First-principles data

MgIn2Se4 in P-42m, neutral O interstitial, 28-atom cell, from the pure elements by revTPSS (remark: doubtful: it includes the strain energy of another functional's geometry) -> defect formation enthalpy ΔHf -0.6 eV
TiNbVIr, (110) film, about 13 Å thick by r2SCAN -> WF 4.5 eV
Na2PbI4 in Cmmm, Ag substituting for Pb, 1 in 4 by PBEsol -> net spin magnetization integrated over the cell 1 Bohr magnetons, highest spin magnetic moment among all atomic sites 0.198 Bohr magnetons
delafossite AgInO2 in R-3m, Y substituting for In, 1 in 7 by DSH -> calculated maximum bandgap in the neighbourhood of the Fermi energy 2.620 eV, calculated highest occupied to lowest unoccupied eigenvalue gap 2.620 eV [observed: undoped AgInO2 (α, delafossite, R-3m): band gap 1.9 eV]
Ba2Pd4AuGe3 in No. 115 by PBEsol -> DOS within ~0.4 eV of EF 0.530 states/eV per atom
Co8Ga7Ni in No. 139, close pair by r2SCAN (remark: doubtful: the cells may be in different spin or electronic states, so their differences needn't come from the stated change) -> binding energy Eb of the defect pair (negative for attraction) -0.352 eV
TaSnSSe3 in Pm by HSE06+D3(BJ) -> DOS within ~0.2 eV of EF 0.329 states/eV per atom
BeCdZn2S4 in R3m, neutral Cd-on-Zn antisite (site 2 of 2), 32-atom cell, from the pure elements by SevenNet-l3i5 (machine-learned potential) -> defect formation enthalpy ΔHf 0.6 eV